Simulation summary

formula & space group & system & functional & remark & result \\
\hline
NaCr5Se8 & C2/m & - & HSE06 & - & electronic permittivity 10.2; refractive index 3.20; birefringence 0.448; reflectance below the gap 0.274; electronic polarisability 54.2 Å³ per formula unit \\
rocksalt cesium hydride & Fm-3m & negative charge carriers (e⁻) & HSE06 + spin-orbit coupling & - & Seebeck coefficient at 300 K (doping 1e+18 per cm³) -512 μV/K; Seebeck coefficient at 300 K (doping 1e+19 per cm³) -316 μV/K; Seebeck coefficient at 300 K (doping 1e+20 per cm³) -138 μV/K; Seebeck coefficient at 300 K (doping 1e+21 per cm³) -36 μV/K \\
BaSrMgTeO6 & F-43m & - & r2SCAN & - & band gap's slope at 300 K (by vibrations at a fixed lattice) -0.72 meV/K; band gap's zero point shift (by vibrations at a fixed lattice) -470 meV; band gap's shift at 300 K (by vibrations at a fixed lattice) -584 meV \\
FeV(P2O7)2 & P1 & - & r2SCAN+U & - & energy of formation -2.31 eV per atom \\
InAl2N3 & Cmc21 & electrons & PBEsol on HSE06 bands & - & drift mobility at 300 K 480 cm²/(V s); weighted mobility at 300 K 72 cm²/(V s); diffusion coefficient at 300 K 12 cm²/s; momentum relaxation time at 300 K 79 fs; acoustic branches share of resistance to nearest 5 percent 25; conductivity mass at 300 K 0.29 m_e \\
AgRhS2 & R-3m & - & HSE06 + spin-orbit coupling & - & undoped Seebeck coefficient with scattering by density of states (900 K) -903 μV/K \\
tantalum tetratelluride (TaTe4) & P4/ncc & at 300 K & r2SCAN+rVV10 & metallic, and in good metals electrons carry most of the heat; the lattice part leaves out scattering by electrons, so may be too high & lattice thermal conductivity within one 100 nm grain (a) 1.5 W/(m K); lattice thermal conductivity within one 100 nm grain (b) 1.5 W/(m K); lattice thermal conductivity within one 100 nm grain (c) 3.1 W/(m K) \\
ZnSnAsP & Cc & at 600 K & r2SCAN & - & lattice thermal conductivity (a) 9.8 W/(m K); lattice thermal conductivity (b) 9.1 W/(m K); lattice thermal conductivity (c) 10 W/(m K) \\
LaAg3Se3 & R-3 & - & r2SCAN + spin-orbit coupling & - & undoped carriers of each sign (900 K) 1.3e+16 per cm³ \\
AlSnSe2 & I4/mcm & free holes & HSE06 + spin-orbit coupling & - & Seebeck coefficient at 600 K (doping 1e+18 per cm³) -4 μV/K; Seebeck coefficient at 600 K (doping 1e+19 per cm³) -4 μV/K; Seebeck coefficient at 600 K (doping 1e+20 per cm³) -4 μV/K; Seebeck coefficient at 600 K (doping 1e+21 per cm³) -6 μV/K \\
ordered Ba0.2Sr0.8FeO3 & P4/mmm & at 300 K & r2SCAN+U & metallic, and in good metals electrons carry most of the heat; the lattice part leaves out scattering by electrons, so may be too high & lattice thermal conductivity (a) 5.9 W/(m K); lattice thermal conductivity (b) 5.9 W/(m K); lattice thermal conductivity (c) 3.8 W/(m K) \\
KNaTeO3·3H2O & P31c & at 300 K & r2SCAN & - & lattice thermal conductivity within one 100 nm grain (a) 1.3 W/(m K); lattice thermal conductivity within one 100 nm grain (b) 1.3 W/(m K); lattice thermal conductivity within one 100 nm grain (c) 1.2 W/(m K) \\